Crystal & System & Method & Remark & Result \\
\hline
Si-I & pair made of Zn at a substitutional site and an O interstitial defect (Zn$_\text{Si}$–O$_\text{i}$), total spin moment of 0 μB in the 0 charge state and 1 μB in the -1 charge state, with a metastable structure in the 0 charge state & DFT-HSE06 & such values missed their lab check & lattice relaxation energy in charge state 0, starting from the relaxed structure of charge state -1 0.32 eV; Huang–Rhys factor on the q = 0 potential energy surface, starting from the q = -1 structure 25; effective phonon energy at charge 0, 0/-1 configuration coordinate 13 meV; lattice relaxation energy in charge state -1, starting from the relaxed structure of charge state 0 0.36 eV; Huang–Rhys factor on the q = -1 potential energy surface, starting from the q = 0 structure 23; effective phonon energy at charge -1, 0/-1 configuration coordinate 15 meV \\
ZnO(10$\bar{1}$0) (wurtzite), hydroxylated, with 3.0 terminal OH/nm², 3.0 bridging OH/nm² and 3.0 H$_{2}$O/nm² & surface O atom (bonded to H and Zn, and to Al of the adsorbate; donating an H bond to O; level with the adsorbate-free surface's top heavy atom) beside the adsorbed product of the step O-H* + AlMe3 → O-AlMe2* + CH4, adsorbate coverage of 0.75 per nm² & PBEsol ΔSCF on r²SCAN+rVV10 geometries & its lab check passed, but had no case like this; the product may have lower forms & O 1s binding energy (referenced to the vacuum level of the adsorbate-free surface, calibrated to one measured line) 536.06 eV; E$_{B}$(O 1s) − E$_{B}$(substrate O 1s) 1.01 eV \\